Crystal, System, Method, Remark, Result
bare (0001) face of ruthenium, "reaction Ru(tmm)(CO)3 → Ru(tmm)(CO)2* + CO* (Ru(tmm)(CO)3 = tricarbonyl(trimethylenemethane)ruthenium) at a full inhibitor layer of benzaldehyde (bound by benzaldehyde → C7H5O* + ½ H2; 2.5 per nm²), less one molecule per cell,, 1.57 nm² cell, gas at 10 Pa", transition-state theory on r2SCAN+rVV10, "not checked against measurements; from a constrained structure, not a true saddle; the inhibitors move aside, over an unknown barrier; the rate leaves out the wait in a deeper state, so may be far too fast; the top may be a constrained point on the way into the layer; with estimated vibrations", "lg(A/s⁻¹) for the forward reaction of the adsorbed reactant, T = 250 °C 12.1; log k (base 10, k in s⁻¹) for the surface reaction from the adsorbed state at 250 °C 7.9"
amorphous InGaZnO4 with 6.9 OH per nm², "reaction O-AlMeCl* + H2O → O-AlCl(OH)* + CH4 (co-reactant's ligand exchange; following O-H* + AlMe2Cl → O-AlMeCl* + CH4; the grafted Al is bonded to one O and one OH of the surface), 1.16 nm² cell", transition-state theory on HSE06-D3(BJ)//r2SCAN+rVV10, r2SCAN+rVV10 missed its lab check on barriers; a higher saddle may lie on the way; one patch of a glass that a learned potential made; other bonds change too; the barrier may be largely the molecule's release from another site, "base-10 logarithm of the per-site rate (s⁻¹, per free site) of barrier crossing from the gas at 1 Torr and 100 °C -5.0; base-10 logarithm of the per-site rate (s⁻¹, per free site) of barrier crossing from the gas at 1 Torr and 200 °C -3.5; base-10 logarithm of the per-site rate (s⁻¹, per free site) of barrier crossing from the gas at 1 Torr and 300 °C -2.5; base-10 logarithm of the per-site rate (s⁻¹, per free site) of barrier crossing from the gas at 1 Torr and 400 °C -1.8; log10 of the rate coefficient in s⁻¹ for crossing the barrier out of the adsorbed state at 100 °C -4.1; log10 of the rate coefficient in s⁻¹ for crossing the barrier out of the adsorbed state at 200 °C -0.5"
gaseous PH2Br, name: bromophosphine, binary-encounter-Bethe (BEB) theory on Hartree-Fock orbitals with an ωB97M-V threshold, not checked against measurements, electron-impact ionisation rate coefficient for Maxwellian electrons at kT = 2 eV 2.7e-16 m³/s; electron-impact ionisation rate coefficient for Maxwellian electrons at kT = 3 eV 2.2e-15 m³/s; electron-impact ionisation rate coefficient for Maxwellian electrons at kT = 5 eV 1.4e-14 m³/s; electron-impact ionisation rate coefficient for Maxwellian electrons at kT = 10 eV 6.7e-14 m³/s
gas-phase dissociative ionization e⁻ + AlCl3(SMe2) → AlCl3⁺ + Me2S + 2 e⁻, -, CCSD(T)//ωB97X-D3(BJ), not checked against measurements, thermochemical reaction threshold ΔE(0 K) 12.77 eV
elemental silicon-I, "zirconium in an interstitial position, charge 0, spin 1, about C3v symmetry, nucleus: Si with 4 Si at 2.35 to 2.36 Å, 5.96 Å from the atom with the most spin, mean of 6 alike", PBEsol on HSE06 geometries, the ground state is unsure; not fully relaxed; the isotropic part lacks core polarization, isotropic hyperfine interaction with the ²⁹Si nucleus -7.32 MHz; anisotropic ²⁹Si hyperfine constant b (A∥ = a + 2b) -0.51 MHz
amorphous InGaZnO_x (In/Ga/Zn molar ratio 5/1/6), "In atom (neighbours O at 2.01, 2.09, 2.12 and 2.18 Å; nearest metal Zn at 2.92 Å; 2.03 Å from the defect) at an O vacancy (charge +1; the missing O was bonded to 2 In, 1 Ga and 1 Zn; nearest metals Ga at 1.8 Å, In at 2.0 Å, Zn at 2.4 Å, In at 2.7 Å and In at 3.6 Å)", DFT (r2SCAN), a learned potential made the glass; this form is never the stable one in HSE06, site-projected s spin magnetisation (PAW sphere) 0.023 electrons; p-projected spin density integrated over the atomic PAW sphere 0.028 electrons; spin-up minus spin-down d occupation in the atom's PAW sphere 0.017 electrons
the reaction Zn(iPr-amd)(C2H5)* → Zn(C2H5)* + iPr-amd* on Co(0001), "iPr-amd: N,N'-diisopropylacetamidinate", rev-vdW-DF2, this method missed its lab check, forward activation barrier from the adsorbed reactant 0.09 eV; ETS − E(gas-phase reactant) -2.13 eV
the gas-phase ion-pair formation e⁻ + Mo(C2H4)(CO) → Mo(CO)⁻ + C2H4⁺ + e⁻, -, r2SCAN-D4//ωB97X-D3(BJ), not checked against measurements; a ground state's spin is unsure, thermochemical reaction threshold ΔE(0 K) 11.12 eV